DFT results

monoclinic Ta6VK2O18 [C2/m] was studied in PBE+U, where its formation energy equals -3.17 eV/atom.
rhombohedral B6N5As [R32] was studied in r2SCAN+rVV10, where its formation energy equals -0.75 eV/atom.
YAl3O6 [R3] was studied in DFT-LDA (remark: doubtful: it includes the strain energy of another functional's geometry), where its formation energy equals -3.47 eV/atom.
trigonal B2AsSb [P3m1] was studied in DFT (r2SCAN), where its formation energy equals 0.19 eV/atom.
TaSiC2 [Pm] was studied in DFT (PBEsol) (remark: doubtful: it includes the strain energy of another functional's geometry), where its formation energy equals 0.11 eV/atom.
tetragonal Ni3Pd3FeMn [P4mm] was studied in rSCAN (remark: doubtful: it includes the strain energy of another functional's geometry), where its formation energy equals -0.18 eV/atom.
monoclinic In2CoBa2O6 [Cm] was studied in PBE+U, where its formation energy equals -2.16 eV/atom.
Zr2CuZnSi4 [P-4m2] was studied in rSCAN (remark: doubtful: it includes the strain energy of another functional's geometry), where its formation energy equals -0.53 eV/atom.
orthorhombic AlB5N3P3 [Amm2] was studied in rVV10, where its formation energy equals -0.02 eV/atom.
Within MACE-MPA-0 (machine-learned potential), hexagonal PtSTe [P-6m2] (remark: doubtful: it includes the strain energy of another functional's geometry) is found to have a formation energy of 0.08 eV/atom.
IrPdGe [P4/nmm] was studied in WC, where its formation energy equals -0.25 eV/atom.
Within DFT (PBE), 413 MAX phase AlTi4N3 is found to have a formation energy of -1.47 eV/atom.
cubic Pb2ScSbS6 [Fm-3m] was studied in DFT (PBE) (remark: doubtful: it includes the strain energy of another functional's geometry), where its formation energy equals -0.36 eV/atom.
Within DFT (PBEsol), monoclinic Ti2SiGe [C2/m] is found to have a formation energy of -0.58 eV/atom.
Within DFT (PBE), orthorhombic Ni3Ho2Ge2 [Pmma] is found to have a formation energy of -0.65 eV/atom.
Within DFT (PBE), HgZnO2 [P3m1] is found to have a formation energy of -0.76 eV/atom.
orthorhombic Co3Mn2HoAs3 [Cmcm] was studied in DFT (PBE), where its formation energy equals -0.38 eV/atom.
monoclinic Al2In2N3P [Pm] was studied in MACE-MPA-0 (machine-learned potential), where its formation energy equals -0.38 eV/atom.
rhombohedral SbGaSe2Te [R3m] was studied in PBE+D3(BJ), where its formation energy equals -0.26 eV/atom.
rhombohedral PtCdCl6 [R-3m] was studied in PET-MAD-S 1.6+D3(BJ) (machine-learned potential), where its formation energy equals -0.91 eV/atom.
hexagonal Mo2NbReS8 [P-6m2] was studied in DFT (PBE) (remark: doubtful: it includes the strain energy of another functional's geometry), where its formation energy equals -0.81 eV/atom.
Within MS2, orthorhombic AlIn3Sc2N6 [Amm2] (remark: doubtful: it includes the strain energy of another functional's geometry) is found to have a formation energy of -0.69 eV/atom.
AlNb2C MAX phase was studied in DFT (PBE), where its formation energy equals -0.58 eV/atom.
rhombohedral Zn2SnSb2Te6 [R3m] was studied in PET-OMat-S (machine-learned potential) (remark: doubtful: it includes the strain energy of another functional's geometry), where its formation energy equals -0.18 eV/atom.